Task: estimate the r2SCAN result for Mg2Zr2Mn intermetallic (I4/mmm) (-3% strain applied along the [110] axis) (remark: doubtful: two programs disagree under PBEsol).
Answer: cell length c 20.88 Å

Task: estimate the r2SCAN result for Ba2CuFeO3S (P4/nmm) (ε_biax = -2.4% in the (100) plane).
Answer: cell length c 16.12 Å, ρ_calc 6.091 g/cm^3, mean nearest-neighbour distance 2.231 Å, distance from oxygen to the closest atom in its first coordination shell 1.883 Å, first-shell O bond distance (max.) 2.070 Å and out-of-plane strain normal to (100) 2.207 %